Simulation summary

formula, system, theory, remark, result
proton dissociation step [Fe(H2O)6]^2+ <=> [Fe(OH)(H2O)5]^+ + H^+ in water, -, ωB97M-V/SMD//B3LYP-D4 with 12 explicit outer waters, this method missed its lab check; the method's mean absolute error on like measurements is 1.6 log units, "dissociation constant (pKa, 25 °C) 7.1; standard-state reaction Gibbs free energy (25 °C) 40.8 kJ mol⁻¹"
proton dissociation step [Ta(OH)3(H2O)3]^2+ <=> [Ta(OH)4(H2O)2]^+ + H^+ in water, -, r2SCAN-D4/SMD//B3LYP-D4 with no outer waters and a literature proton hydration energy, the same calculation in ωB97M-V/SMD missed its lab check; the method's mean absolute error on like measurements is 4.0 log units, "dissociation constant (pKa, 25 °C) -8.5"
loss of H⁺ from [Si(C6H6O7)(OH)3]⁻ to give [Si(C6H5O7)(OH)3]²⁻ in aqueous solution, "ligand, in any protonation state: citrate", DLPNO-CCSD(T)/CBS//B3LYP-D4 plus ωB97M-V/SMD solvation with no outer waters and a literature proton hydration energy, the same calculation in ωB97M-V/SMD missed its lab check; the method's mean absolute error on like measurements is 4.4 log units, "dissociation constant (pKa, 25 °C) 7.6"
"dissociation of [Zn(C6H4O2)(H2O)4] into [Zn(C6H4O2)(OH)(H2O)]⁻, H⁺ and 2 H2O in water", "ligand, in any protonation state: catecholate", PBE0-D3(BJ)/SMD//B3LYP-D4 with 12 explicit outer waters, the same calculation in ωB97M-V/SMD missed its lab check; the method's mean absolute error on like measurements is 2.2 log units, "dissociation constant (pKa, 25 °C) 4.1"
conversion of [GeF3(OH)(H2O)2] to [GeF3(OH)2]⁻ in water by H⁺ dissociation coupled with H2O elimination, -, PBE0-D3(BJ)/SMD//B3LYP-D4 with no outer waters and a literature proton hydration energy, the same calculation in ωB97M-V/SMD missed its lab check; the method's mean absolute error on like measurements is 4.1 log units, "dissociation constant (pKa, 25 °C) -3.7"
dissociation of [CoCl2(H2O)4]⁺ into [CoCl2(OH)(H2O)3] and H⁺ in aqueous solution, -, ωB97M-V/SMD//B3LYP-D4 with 12 explicit outer waters, this method missed its lab check; the method's mean absolute error on like measurements is 1.6 log units; a species often fell apart among outer waters, "dissociation constant (pKa, 25 °C) 6.6; standard-state reaction Gibbs free energy (25 °C) 37.7 kJ mol⁻¹"
loss of H⁺ from C6H5N3 to give C6H4N3⁻ in water, "ligand, in any protonation state: benzotriazole", PBE0-D3(BJ)/SMD//B3LYP-D4 with no outer waters and a literature proton hydration energy, the same calculation in ωB97M-V/SMD missed its lab check; the method's mean absolute error on like measurements is 3.8 log units, "dissociation constant (pKa, 25 °C) 13.8"
loss of H⁺ from [TaO(OH)4(H2O)]⁻ to give [TaO(OH)5]²⁻ in aqueous solution, -, LC-ωPBE-D3(BJ)/SMD//B3LYP-D4 with no outer waters and a literature proton hydration energy, the same calculation in ωB97M-V/SMD missed its lab check; the method's mean absolute error on like measurements is 4.1 log units, "dissociation constant (pKa, 25 °C) 15.9"
aqueous equilibrium [NbO(O2)2(H2O)2]⁻ ⇌ [NbO(O2)2(OH)]²⁻ + H2O + H⁺, "ligand, in any protonation state: peroxide", DLPNO-CCSD(T)/CBS//B3LYP-D4 plus ωB97M-V/SMD solvation with no outer waters and a literature proton hydration energy, the same calculation in ωB97M-V/SMD missed its lab check; the method's mean absolute error on like measurements is 4.4 log units, "dissociation constant (pKa, 25 °C) 6.5"
dissociation of [Ni(H3SiO4)(H2O)5]⁺ into [Ni(H3SiO4)(OH)(H2O)4] and H⁺ in aqueous solution, "ligand, in any protonation state: silicate", ωB97M-V/C-PCM//B3LYP-D4 with no outer waters and a literature proton hydration energy, the same calculation in ωB97M-V/SMD missed its lab check, "dissociation constant (pKa, 25 °C) 9.4"
dissociation of [NbO(OH)2(H2O)3]⁺ into [NbO(OH)3(H2O)2] and H⁺ in aqueous solution, -, LC-ωPBE-D3(BJ)/SMD//B3LYP-D4 with no outer waters and a literature proton hydration energy, the same calculation in ωB97M-V/SMD missed its lab check; the method's mean absolute error on like measurements is 4.1 log units, "dissociation constant (pKa, 25 °C) 1.4"
loss of H⁺ from [NbOF4(H2O)]⁻ to give [NbOF4(OH)]²⁻ in aqueous solution, -, r2SCAN-D4/SMD//B3LYP-D4 with 12 explicit outer waters, the same calculation in ωB97M-V/SMD missed its lab check; the method's mean absolute error on like measurements is 2.6 log units, "dissociation constant (pKa, 25 °C) 4.6"
dissociation of aqueous [Si(H3SiO4)2(OH)2] into H⁺ and [Si(H2SiO4)(H3SiO4)(OH)2]⁻, "ligand, in any protonation state: silicate", r2SCAN-D4/SMD//B3LYP-D4 with 12 explicit outer waters, the same calculation in ωB97M-V/SMD missed its lab check; the method's mean absolute error on like measurements is 2.6 log units, "dissociation constant (pKa, 25 °C) 2.3"
dissociation of aqueous [Sb(C2O4)(OH)(H2O)] into H⁺ and [Sb(C2O4)(OH)2]⁻, "ligand, in any protonation state: oxalate", LC-ωPBE-D3(BJ)/SMD//B3LYP-D4 with no outer waters and a literature proton hydration energy, the same calculation in ωB97M-V/SMD missed its lab check; the method's mean absolute error on like measurements is 4.1 log units, "dissociation constant (pKa, 25 °C) 3.3"
dissociation of [Mn(HO2)(H2O)5]⁺ into [Mn(HO2)(OH)(H2O)4] and H⁺ in aqueous solution, "ligand, in any protonation state: peroxide", LC-ωPBE-D3(BJ)/SMD//B3LYP-D4 with no outer waters and a literature proton hydration energy, the same calculation in ωB97M-V/SMD missed its lab check; the method's mean absolute error on like measurements is 4.1 log units, "dissociation constant (pKa, 25 °C) 14.7"
proton dissociation step [Cd(NH2OH)(H2O)5]^2+ <=> [Cd(NH2OH)(OH)(H2O)4]^+ + H^+ in water, "ligand, in any protonation state: hydroxylamine", ωB97M-V/C-PCM//B3LYP-D4 with no outer waters and a literature proton hydration energy, the same calculation in ωB97M-V/SMD missed its lab check, "dissociation constant (pKa, 25 °C) 4.4"